At the PBEsol level, Hf0.5Zr0.5O2 (polar orthorhombic Pca2₁) doped with La on 6.25% of the cation sublattice and charge-balanced by vacancies on 1.56% of O sites ((001) film at +2% biaxial strain, one quasi-random Hf15Zr15La2O63 cell, uniform polarization reversal with oxygen crossing the cation planes, through Pbcm) (remark: the same calculation in r2SCAN+rVV10 missed its lab check; real films switch at far lower fields) shows a theoretical intrinsic coercivity from the steepest slope of the polarization-reversal path, forward of 15.8 MV/cm and an E_c (intrinsic, max. path slope, backward) of 15.6 MV/cm. According to r²SCAN+rVV10, polar orthorhombic (Pca21) HfO2 ((011) film at 0% biaxial strain, uniform polarization reversal through the tetragonal structure) (remark: this method missed its lab check; real films switch at far lower fields) has a theoretical intrinsic coercivity from the steepest slope of the polarization-reversal path, forward of 19.1 MV/cm and an E_c (intrinsic, max. path slope, backward) of 19.1 MV/cm. At the PBEsol level, polar orthorhombic (Pca21) ZrO2 with Sc on 6.25% of the cation sites and Ta on 6.25% of the cation sites (stress-free, one quasi-random Zr28Sc2Ta2O64 cell, uniform polarization reversal with the polar and spacer layers swapping roles) (remark: the same calculation in r2SCAN+rVV10 missed its lab check; another path to the same state is lower; real films switch at far lower fields) shows a theoretical intrinsic coercivity from the steepest slope of the polarization-reversal path, forward of 15.1 MV/cm and an E_c (intrinsic, max. path slope, backward) of 14.4 MV/cm. According to LDA, polar orthorhombic Hf0.5Zr0.5O2 (space group 29) with a cation-site Ce fraction of 6.25% ((111) film at +3% biaxial strain, one quasi-random Hf15Zr15Ce2O64 cell, uniform polarization reversal through the tetragonal structure) (remark: the same calculation in r2SCAN+rVV10 missed its lab check; the tetragonal structure is no minimum here, so the path may pass by others; real films switch at far lower fields) has a theoretical intrinsic coercivity from the steepest slope of the polarization-reversal path, forward of 7.2 MV/cm and an E_c (intrinsic, max. path slope, backward) of 5.6 MV/cm. At the PBEsol level, polar orthorhombic (Pca21) HfO2 with Gd on 6.25% of the cation sites, Si on 3.12% of the cation sites and compensating vacancies on 1.56% of the O sites (stress-free, one quasi-random Hf29Gd2SiO63 cell, uniform polarization reversal with oxygen crossing the cation planes, through Pbcm) (remark: the same calculation in r2SCAN+rVV10 missed its lab check; real films switch at far lower fields) shows a theoretical intrinsic coercivity from the steepest slope of the polarization-reversal path, forward of 20.5 MV/cm and an E_c (intrinsic, max. path slope, backward) of 20.8 MV/cm. According to r2SCAN, ZrO2 (polar orthorhombic Pca2₁) doped with Gd on 6.25% of the cation sublattice and charge-balanced by vacancies on 1.56% of O sites (stress-free, one quasi-random Zr30Gd2O63 cell, uniform polarization reversal with the polar and spacer layers swapping roles) (remark: the same calculation in r2SCAN+rVV10 missed its lab check; real films switch at far lower fields) has a theoretical intrinsic coercivity from the steepest slope of the polarization-reversal path, forward of 5.2 MV/cm and an E_c (intrinsic, max. path slope, backward) of 5.1 MV/cm. At the r²SCAN+rVV10 level, orthorhombic Pca2₁ Hf0.5Zr0.5O2 ((111) film at -3% biaxial strain, one quasi-random Hf16Zr16O64 cell, uniform polarization reversal with the polar and spacer layers swapping roles) (remark: this method missed its lab check; real films switch at far lower fields) shows a theoretical intrinsic coercivity from the steepest slope of the polarization-reversal path, forward of 10.4 MV/cm and an E_c (intrinsic, max. path slope, backward) of 10.9 MV/cm. According to LDA, polar orthorhombic HfO2 (space group 29) with a cation-site Ti fraction of 9.38% (stress-free, one quasi-random Hf29Ti3O64 cell, uniform polarization reversal through the tetragonal structure) (remark: the same calculation in r2SCAN+rVV10 missed its lab check; the tetragonal structure is distorted; real films switch at far lower fields) has a theoretical intrinsic coercivity from the steepest slope of the polarization-reversal path, forward of 13.5 MV/cm and an E_c (intrinsic, max. path slope, backward) of 19.7 MV/cm. At the LDA level, polar orthorhombic ZrO2 (space group 29) with a cation-site Ge fraction of 6.25% ((001) film at -1% biaxial strain, one quasi-random Zr30Ge2O64 cell, uniform polarization reversal with the polar and spacer layers swapping roles) (remark: the same calculation in r2SCAN+rVV10 missed its lab check; real films switch at far lower fields) shows a theoretical intrinsic coercivity from the steepest slope of the polarization-reversal path, forward of 6.5 MV/cm and an E_c (intrinsic, max. path slope, backward) of 6.6 MV/cm. At the r2SCAN level, ZrO2 (polar orthorhombic Pca2₁) doped with Sr on 3.12% of the cation sublattice and charge-balanced by vacancies on 1.56% of O sites ((001) film at +2% biaxial strain, one quasi-random Zr31SrO63 cell, uniform polarization reversal with the polar and spacer layers swapping roles) (remark: the same calculation in r2SCAN+rVV10 missed its lab check; real films switch at far lower fields) shows a theoretical intrinsic coercivity from the steepest slope of the polarization-reversal path, forward of 21.5 MV/cm and an E_c (intrinsic, max. path slope, backward) of 15.7 MV/cm. At the r²SCAN+rVV10 level, W-substituted orthorhombic Pca2_1 HfO2 (W on 12.5% of cation sites) compensated by vacancies on 6.25% of cation sites (stress-free, one quasi-random Hf26W4O64 cell, uniform polarization reversal with the polar and spacer layers swapping roles) (remark: this method missed its lab check; real films switch at far lower fields) shows a theoretical intrinsic coercivity from the steepest slope of the polarization-reversal path, forward of 11.4 MV/cm and an E_c (intrinsic, max. path slope, backward) of 7.3 MV/cm. According to r²SCAN+rVV10, In- and Ta-codoped o-HfO2 (Pca2₁), In at 6.25% and Ta at 6.25% of the cation sublattice (stress-free, one quasi-random Hf28In2Ta2O64 cell, uniform polarization reversal with oxygen crossing the cation planes, through Pbcm) (remark: this method missed its lab check; real films switch at far lower fields) has a theoretical intrinsic coercivity from the steepest slope of the polarization-reversal path, forward of 17.3 MV/cm and an E_c (intrinsic, max. path slope, backward) of 17.1 MV/cm.